* Ba2MgH6 in Fm-3m, (111) surface, 18.4 Å thick film: HSE conduction band minimum below the vacuum level 0.8 eV
* NaO2Cl in C2/c, (001) surface, 11.4 Å film: HSE conduction band minimum below the vacuum level 1.5 eV